First-principles data

compound; case; method; remark; shortest edge of the pseudocubic cell [Å]; middle edge of the pseudocubic cell [Å]; longest edge of the pseudocubic cell [Å]
gallium-doped Hf0.5Zr0.5O2, monoclinic P21/c polymorph, 12.5% cation-site substitution, 3.12% of O sites vacant as compensation; clamped to the polar phase's (001) plane at +2% biaxial strain, in its own lowest orientation, one quasi-random Hf14Zr14Ga4O62 cell; DFT (LDA); not checked against measurements; 5.055; 5.074; 5.296
polar orthorhombic (Pca21) Hf0.5Zr0.5O2 with Ca on 3.12% of the cation sites and compensating vacancies on 1.56% of the O sites; clamped to the polar phase's (001) plane at -2% biaxial strain, in its own lowest orientation, one quasi-random Zr16Hf15CaO63 cell; DFT-r2SCAN; not checked against measurements; 4.954; 5.164; 5.291
Si-doped antipolar o-ZrO2 (Pbca) with Si on 6.25% of cation sites and 3.12% of O sites vacant without charge compensation; stress-free, one quasi-random Zr30Si2O62 cell; r²SCAN+rVV10; not checked against measurements; 5.011; 5.088; 5.236
La/W co-doped tetragonal ZrO2 (P42/nmc) with 6.25% La and 3.12% W on the cation sites; stress-free, one quasi-random Zr29La2WO64 cell; DFT (LDA); not checked against measurements; 5.073; 5.073; 5.142
Sr-doped tetragonal ZrO2 (P42/nmc, 6.25% cation substitution, 3.12% of O sites vacant for charge compensation) with dopants sequentially filling adjacent cation planes perpendicular to the b axis of the polar phase; stress-free, Zr30Sr2O62 cell; DFT (LDA); not checked against measurements; 5.077; 5.078; 5.088
m-phase ZrO2 (P21/c), V dopant at 12.5% of cation sites, compensating cation vacancies at 3.12% of cation sites; stress-free, one quasi-random Zr27V4O64 cell; DFT (LDA); not checked against measurements; 5.048; 5.113; 5.281
antipolar orthorhombic (Pbca) HfO2 with Ce on 6.25% of the cation sites; clamped to the polar phase's (111) plane at -3% biaxial strain, in its own lowest orientation, one quasi-random Hf30Ce2O64 cell; DFT (LDA); not checked against measurements; 4.936; 4.974; 5.133
antipolar orthorhombic Pbca HfO2 with a calcium cation fraction of 6.25% and a compensating oxygen-vacancy concentration of 3.12% of O sites; stress-free, one quasi-random Hf30Ca2O62 cell; r²SCAN+rVV10; not checked against measurements; 4.992; 5.087; 5.237
tetragonal (P42/nmc) Hf0.5Zr0.5O2 with Si on 6.25% of the cation sites; clamped to the polar phase's (001) plane at -3% biaxial strain, in its own lowest orientation, one quasi-random Hf15Zr15Si2O64 cell; DFT (LDA); "not checked against measurements; the tetragonal cell is distorted, and is tetragonal only on average"; 4.830; 5.070; 5.200
antipolar orthorhombic (Pbca) HfO2 with Ba on 3.12% of the cation sites and compensating vacancies on 1.56% of the O sites; clamped to the polar phase's (001) plane at +1% biaxial strain, in its own lowest orientation, one quasi-random Hf31BaO63 cell; DFT-PBEsol; not checked against measurements; 4.973; 5.071; 5.301
Lu/Nb co-doped tetragonal ZrO2 (P42/nmc) with 12.5% Lu and 12.5% Nb on the cation sites; stress-free, one quasi-random Zr24Lu4Nb4O64 cell; DFT-PBEsol; not checked against measurements; 5.081; 5.099; 5.170
HfO2 in the centrosymmetric, antipolar orthorhombic Pbca structure; clamped to the polar phase's (101) plane at +1% biaxial strain, in its own lowest orientation; DFT (LDA); not checked against measurements; 4.971; 5.027; 5.197
titanium-doped o-Hf0.5Zr0.5O2 (Pbcn), dopant content 3.12% of cation sites; stress-free, one quasi-random Zr16Hf15TiO64 cell; DFT-PBEsol; not checked against measurements; 4.934; 5.189; 5.688
strontium-doped Hf0.5Zr0.5O2, monoclinic P21/c polymorph, 3.12% cation-site substitution, 1.56% of O sites vacant as compensation; clamped to the polar phase's (001) plane at -2% biaxial strain, in its own lowest orientation, one quasi-random Zr16Hf15SrO63 cell; r²SCAN+rVV10; not checked against measurements; 4.945; 5.156; 5.360
In-doped, O-deficient tetragonal HfO2 (P42/nmc) with In on 6.25% of cation sites and compensating vacancies on 1.56% of O sites; clamped to the polar phase's (111) plane at +2% biaxial strain, in its own lowest orientation, one quasi-random Hf30In2O63 cell; DFT (LDA); "not checked against measurements; the tetragonal cell is distorted, and is tetragonal only on average"; 5.039; 5.059; 5.159
antipolar orthorhombic Pbca Hf0.5Zr0.5O2 with a gadolinium cation fraction of 6.25% and a compensating oxygen-vacancy concentration of 1.56% of O sites; stress-free, one quasi-random Hf15Zr15Gd2O63 cell; r²SCAN+rVV10; not checked against measurements; 5.032; 5.097; 5.258